Within Boltzmann equation in r2SCAN, with Al's mass set to 150, chalcopyrite CuAlS2 [I-42d] (temperature: 300, mass of: Al, mass: 150.0) is found to have a r2SCAN Boltzmann-transport lattice thermal conductivity κ_lat at 300 K, averaged over x, y and z, with the mass of one element artificially changed of 13.12 W/m·K, a maximum directional κ_L at 300 K from the r2SCAN phonon Boltzmann transport equation with one element's mass modified of 14.19 W/m·K, a smallest principal component of the lattice thermal conductivity tensor at 300 K from the Boltzmann transport equation with r²SCAN and a modified mass for one element of 12.59 W/m·K, a ratio of κ_ph along the most conductive direction to that along the least conductive at 300 K with one element assigned a different mass (Boltzmann transport, r²SCAN meta-GGA) of 1.13, a r2SCAN BTE isotope-pure κ_ph at T = 300 K, averaged over directions, with one element assigned a different mass of 13.18 W/m·K and an average phonon linewidth-to-frequency ratio at 300 K from the r2SCAN Boltzmann transport equation with the mass of one element modified of 1.14 %.
Within Boltzmann equation in r2SCAN, with Te's mass set to 55.5, Cu3SbTe4 [I-42m] (temperature: 300, mass of: Te, mass: 55.5) (remark: without scattering by electrons; metallic, and in good metals electrons carry most of the heat; the lattice part leaves out scattering by electrons, so may be too high) is found to have a r2SCAN Boltzmann-transport lattice thermal conductivity κ_lat at 300 K, averaged over x, y and z, with the mass of one element artificially changed of 7.43 W/m·K, a maximum directional κ_L at 300 K from the r2SCAN phonon Boltzmann transport equation with one element's mass modified of 7.94 W/m·K, a smallest principal component of the lattice thermal conductivity tensor at 300 K from the Boltzmann transport equation with r²SCAN and a modified mass for one element of 6.41 W/m·K, a ratio of κ_ph along the most conductive direction to that along the least conductive at 300 K with one element assigned a different mass (Boltzmann transport, r²SCAN meta-GGA) of 1.24, a r2SCAN BTE isotope-pure κ_ph at T = 300 K, averaged over directions, with one element assigned a different mass of 7.51 W/m·K and a lattice thermal conductivity along the a axis at 300 K from the Boltzmann transport equation in r2SCAN with the atomic mass of one element changed of 7.94 W/m·K.
Within Boltzmann equation in r2SCAN, with Cd's mass set to 65.4, Cd2SnSiAs4 [I-4] (temperature: 300, mass of: Cd, mass: 65.4) is found to have a r2SCAN Boltzmann-transport lattice thermal conductivity κ_lat at 300 K, averaged over x, y and z, with the mass of one element artificially changed of 7.77 W/m·K, a maximum directional κ_L at 300 K from the r2SCAN phonon Boltzmann transport equation with one element's mass modified of 8.03 W/m·K, a smallest principal component of the lattice thermal conductivity tensor at 300 K from the Boltzmann transport equation with r²SCAN and a modified mass for one element of 7.27 W/m·K, a ratio of κ_ph along the most conductive direction to that along the least conductive at 300 K with one element assigned a different mass (Boltzmann transport, r²SCAN meta-GGA) of 1.10, a r2SCAN BTE isotope-pure κ_ph at T = 300 K, averaged over directions, with one element assigned a different mass of 7.87 W/m·K and an average phonon linewidth-to-frequency ratio at 300 K from the r2SCAN Boltzmann transport equation with the mass of one element modified of 1.03 %.
MgAl2S4 [Fd-3m] (temperature: 300, mass of: Al, mass: 52.0) was studied in Boltzmann equation in r2SCAN, with Al's mass set to 52, where its r2SCAN Boltzmann-transport lattice thermal conductivity κ_lat at 300 K, averaged over x, y and z, with the mass of one element artificially changed equals 8.66 W/m·K, its maximum directional κ_L at 300 K from the r2SCAN phonon Boltzmann transport equation with one element's mass modified equals 8.66 W/m·K, its smallest principal component of the lattice thermal conductivity tensor at 300 K from the Boltzmann transport equation with r²SCAN and a modified mass for one element equals 8.66 W/m·K, its ratio of κ_ph along the most conductive direction to that along the least conductive at 300 K with one element assigned a different mass (Boltzmann transport, r²SCAN meta-GGA) equals 1.00, its r2SCAN BTE isotope-pure κ_ph at T = 300 K, averaged over directions, with one element assigned a different mass equals 8.72 W/m·K and its average phonon linewidth-to-frequency ratio at 300 K from the r2SCAN Boltzmann transport equation with the mass of one element modified equals 1.39 %.
Within Boltzmann equation in r2SCAN, with Li's mass set to 1, hexagonal Li2O2 [P6_3/mmc] (temperature: 300, mass of: Li, mass: 1.0) is found to have a r2SCAN Boltzmann-transport lattice thermal conductivity κ_lat at 300 K, averaged over x, y and z, with the mass of one element artificially changed of 27.42 W/m·K, a maximum directional κ_L at 300 K from the r2SCAN phonon Boltzmann transport equation with one element's mass modified of 30.73 W/m·K, a smallest principal component of the lattice thermal conductivity tensor at 300 K from the Boltzmann transport equation with r²SCAN and a modified mass for one element of 20.78 W/m·K, a ratio of κ_ph along the most conductive direction to that along the least conductive at 300 K with one element assigned a different mass (Boltzmann transport, r²SCAN meta-GGA) of 1.48, a r2SCAN BTE isotope-pure κ_ph at T = 300 K, averaged over directions, with one element assigned a different mass of 27.63 W/m·K and an average phonon linewidth-to-frequency ratio at 300 K from the r2SCAN Boltzmann transport equation with the mass of one element modified of 2.02 %.
Within Boltzmann equation in r2SCAN, with Sb's mass set to 31, Al2SbP [I-42d] (temperature: 300, mass of: Sb, mass: 31.0) is found to have a r2SCAN Boltzmann-transport lattice thermal conductivity κ_lat at 300 K, averaged over x, y and z, with the mass of one element artificially changed of 59.65 W/m·K, a maximum directional κ_L at 300 K from the r2SCAN phonon Boltzmann transport equation with one element's mass modified of 60.71 W/m·K, a smallest principal component of the lattice thermal conductivity tensor at 300 K from the Boltzmann transport equation with r²SCAN and a modified mass for one element of 57.54 W/m·K, a ratio of κ_ph along the most conductive direction to that along the least conductive at 300 K with one element assigned a different mass (Boltzmann transport, r²SCAN meta-GGA) of 1.06, a r2SCAN BTE isotope-pure κ_ph at T = 300 K, averaged over directions, with one element assigned a different mass of 59.84 W/m·K and an average phonon linewidth-to-frequency ratio at 300 K from the r2SCAN Boltzmann transport equation with the mass of one element modified of 0.39 %.
Within Boltzmann equation in r2SCAN, with Sb's mass set to 300, schafarzikite-type MgSb2O4 (temperature: 300, grain: 20, mass of: Sb, mass: 300.0) is found to have a r2SCAN Boltzmann-transport lattice thermal conductivity κ_lat at 300 K, averaged over x, y and z, with the mass of one element artificially changed of 4.00 W/m·K, a maximum directional κ_L at 300 K from the r2SCAN phonon Boltzmann transport equation with one element's mass modified of 5.71 W/m·K, a smallest principal component of the lattice thermal conductivity tensor at 300 K from the Boltzmann transport equation with r²SCAN and a modified mass for one element of 3.15 W/m·K, a ratio of κ_ph along the most conductive direction to that along the least conductive at 300 K with one element assigned a different mass (Boltzmann transport, r²SCAN meta-GGA) of 1.82, a r2SCAN BTE isotope-pure κ_ph at T = 300 K, averaged over directions, with one element assigned a different mass of 4.08 W/m·K and an average phonon linewidth-to-frequency ratio at 300 K from the r2SCAN Boltzmann transport equation with the mass of one element modified of 1.87 %.
Within Boltzmann equation in r2SCAN+rVV10, with S's mass set to 156, BiCuPtS3 [P2_12_12_1] (temperature: 300, mass of: S, mass: 156.0) is found to have a r2SCAN Boltzmann-transport lattice thermal conductivity κ_lat at 300 K, averaged over x, y and z, with the mass of one element artificially changed of 2.21 W/m·K, a maximum directional κ_L at 300 K from the r2SCAN phonon Boltzmann transport equation with one element's mass modified of 2.71 W/m·K, a smallest principal component of the lattice thermal conductivity tensor at 300 K from the Boltzmann transport equation with r²SCAN and a modified mass for one element of 1.74 W/m·K, a ratio of κ_ph along the most conductive direction to that along the least conductive at 300 K with one element assigned a different mass (Boltzmann transport, r²SCAN meta-GGA) of 1.55, a r2SCAN BTE isotope-pure κ_ph at T = 300 K, averaged over directions, with one element assigned a different mass of 2.23 W/m·K and an average phonon linewidth-to-frequency ratio at 300 K from the r2SCAN Boltzmann transport equation with the mass of one element modified of 1.13 %.
TlDy3Te2 [Immm] (temperature: 300, mass of: Te, mass: 32.0) was studied in Boltzmann equation in r2SCAN, with Te's mass set to 32 (remark: without scattering by electrons; metallic, and in good metals electrons carry most of the heat; the lattice part leaves out scattering by electrons, so may be too high), where its r2SCAN Boltzmann-transport lattice thermal conductivity κ_lat at 300 K, averaged over x, y and z, with the mass of one element artificially changed equals 11.85 W/m·K, its maximum directional κ_L at 300 K from the r2SCAN phonon Boltzmann transport equation with one element's mass modified equals 20.89 W/m·K, its smallest principal component of the lattice thermal conductivity tensor at 300 K from the Boltzmann transport equation with r²SCAN and a modified mass for one element equals 6.56 W/m·K, its ratio of κ_ph along the most conductive direction to that along the least conductive at 300 K with one element assigned a different mass (Boltzmann transport, r²SCAN meta-GGA) equals 3.18, its r2SCAN BTE isotope-pure κ_ph at T = 300 K, averaged over directions, with one element assigned a different mass equals 12.17 W/m·K and its lattice thermal conductivity along the a axis at 300 K from the Boltzmann transport equation in r2SCAN with the atomic mass of one element changed equals 8.11 W/m·K.
KYGeS4 [P2_1] (temperature: 300, mass of: K, mass: 1.0) was studied in Boltzmann equation in r2SCAN, with K's mass set to 1, where its r2SCAN Boltzmann-transport lattice thermal conductivity κ_lat at 300 K, averaged over x, y and z, with the mass of one element artificially changed equals 2.22 W/m·K, its maximum directional κ_L at 300 K from the r2SCAN phonon Boltzmann transport equation with one element's mass modified equals 3.26 W/m·K, its smallest principal component of the lattice thermal conductivity tensor at 300 K from the Boltzmann transport equation with r²SCAN and a modified mass for one element equals 0.92 W/m·K, its ratio of κ_ph along the most conductive direction to that along the least conductive at 300 K with one element assigned a different mass (Boltzmann transport, r²SCAN meta-GGA) equals 3.52, its r2SCAN BTE isotope-pure κ_ph at T = 300 K, averaged over directions, with one element assigned a different mass equals 2.23 W/m·K and its average phonon linewidth-to-frequency ratio at 300 K from the r2SCAN Boltzmann transport equation with the mass of one element modified equals 2.95 %.
Within Boltzmann equation in r2SCAN+rVV10, with Te's mass set to 32.1, Mg2ZnTe3 [Cc] (temperature: 300, mass of: Te, mass: 32.1) is found to have a r2SCAN Boltzmann-transport lattice thermal conductivity κ_lat at 300 K, averaged over x, y and z, with the mass of one element artificially changed of 7.42 W/m·K, a maximum directional κ_L at 300 K from the r2SCAN phonon Boltzmann transport equation with one element's mass modified of 8.13 W/m·K, a smallest principal component of the lattice thermal conductivity tensor at 300 K from the Boltzmann transport equation with r²SCAN and a modified mass for one element of 6.70 W/m·K, a ratio of κ_ph along the most conductive direction to that along the least conductive at 300 K with one element assigned a different mass (Boltzmann transport, r²SCAN meta-GGA) of 1.21, a r2SCAN BTE isotope-pure κ_ph at T = 300 K, averaged over directions, with one element assigned a different mass of 7.60 W/m·K and an average phonon linewidth-to-frequency ratio at 300 K from the r2SCAN Boltzmann transport equation with the mass of one element modified of 1.51 %.
Within Boltzmann equation in r2SCAN, with Ca's mass set to 10, CaSiTeO6 [P312] (temperature: 300, mass of: Ca, mass: 10.0) is found to have a r2SCAN Boltzmann-transport lattice thermal conductivity κ_lat at 300 K, averaged over x, y and z, with the mass of one element artificially changed of 17.41 W/m·K, a maximum directional κ_L at 300 K from the r2SCAN phonon Boltzmann transport equation with one element's mass modified of 22.44 W/m·K, a smallest principal component of the lattice thermal conductivity tensor at 300 K from the Boltzmann transport equation with r²SCAN and a modified mass for one element of 7.34 W/m·K, a ratio of κ_ph along the most conductive direction to that along the least conductive at 300 K with one element assigned a different mass (Boltzmann transport, r²SCAN meta-GGA) of 3.06, a r2SCAN BTE isotope-pure κ_ph at T = 300 K, averaged over directions, with one element assigned a different mass of 17.86 W/m·K and an average phonon linewidth-to-frequency ratio at 300 K from the r2SCAN Boltzmann transport equation with the mass of one element modified of 1.00 %.
Within Boltzmann equation in r2SCAN, with Mg's mass set to 2, MgTi4O9 [C2/m] (temperature: 300, mass of: Mg, mass: 2.0) is found to have a r2SCAN Boltzmann-transport lattice thermal conductivity κ_lat at 300 K, averaged over x, y and z, with the mass of one element artificially changed of 3.75 W/m·K, a r2SCAN BTE isotope-pure κ_ph at T = 300 K, averaged over directions, with one element assigned a different mass of 3.75 W/m·K, an average phonon linewidth-to-frequency ratio at 300 K from the r2SCAN Boltzmann transport equation with the mass of one element modified of 6.23 %, a relative coherence contribution to the lattice thermal conductivity at 300 K (BTE, r2SCAN, one element's mass changed) of 32.66 %, a Γ_4ph/Γ_total of heat-carrying phonons at 300 K (r2SCAN, BTE, mass of one element changed) of 9.8 % and a κ-weighted median phonon MFP at 300 K with mass substitution on one element (Boltzmann transport, r2SCAN meta-GGA) of 7.9 nm.
Ga2GeS [I-42d] (temperature: 300, mass of: S, mass: 79.0) was studied in Boltzmann equation in r2SCAN+rVV10, with S's mass set to 79, where its r2SCAN Boltzmann-transport lattice thermal conductivity κ_lat at 300 K, averaged over x, y and z, with the mass of one element artificially changed equals 10.42 W/m·K, its maximum directional κ_L at 300 K from the r2SCAN phonon Boltzmann transport equation with one element's mass modified equals 10.60 W/m·K, its smallest principal component of the lattice thermal conductivity tensor at 300 K from the Boltzmann transport equation with r²SCAN and a modified mass for one element equals 10.07 W/m·K, its ratio of κ_ph along the most conductive direction to that along the least conductive at 300 K with one element assigned a different mass (Boltzmann transport, r²SCAN meta-GGA) equals 1.05, its r2SCAN BTE isotope-pure κ_ph at T = 300 K, averaged over directions, with one element assigned a different mass equals 10.61 W/m·K and its average phonon linewidth-to-frequency ratio at 300 K from the r2SCAN Boltzmann transport equation with the mass of one element modified equals 1.30 %.
Be5Te3Se2 [C2] (temperature: 300, mass of: Se, mass: 32.1) was studied in Boltzmann equation in r2SCAN, with Se's mass set to 32.1, where its r2SCAN Boltzmann-transport lattice thermal conductivity κ_lat at 300 K, averaged over x, y and z, with the mass of one element artificially changed equals 29.11 W/m·K, its maximum directional κ_L at 300 K from the r2SCAN phonon Boltzmann transport equation with one element's mass modified equals 31.65 W/m·K, its smallest principal component of the lattice thermal conductivity tensor at 300 K from the Boltzmann transport equation with r²SCAN and a modified mass for one element equals 27.72 W/m·K, its ratio of κ_ph along the most conductive direction to that along the least conductive at 300 K with one element assigned a different mass (Boltzmann transport, r²SCAN meta-GGA) equals 1.14, its r2SCAN BTE isotope-pure κ_ph at T = 300 K, averaged over directions, with one element assigned a different mass equals 33.72 W/m·K and its average phonon linewidth-to-frequency ratio at 300 K from the r2SCAN Boltzmann transport equation with the mass of one element modified equals 0.37 %.
CuIn3P2S2 [P-4m2] (temperature: 300, mass of: S, mass: 127.6) was studied in Boltzmann equation in r2SCAN, with S's mass set to 127.6, where its r2SCAN Boltzmann-transport lattice thermal conductivity κ_lat at 300 K, averaged over x, y and z, with the mass of one element artificially changed equals 5.89 W/m·K, its maximum directional κ_L at 300 K from the r2SCAN phonon Boltzmann transport equation with one element's mass modified equals 6.72 W/m·K, its smallest principal component of the lattice thermal conductivity tensor at 300 K from the Boltzmann transport equation with r²SCAN and a modified mass for one element equals 4.21 W/m·K, its ratio of κ_ph along the most conductive direction to that along the least conductive at 300 K with one element assigned a different mass (Boltzmann transport, r²SCAN meta-GGA) equals 1.60, its r2SCAN BTE isotope-pure κ_ph at T = 300 K, averaged over directions, with one element assigned a different mass equals 5.91 W/m·K and its average phonon linewidth-to-frequency ratio at 300 K from the r2SCAN Boltzmann transport equation with the mass of one element modified equals 1.96 %.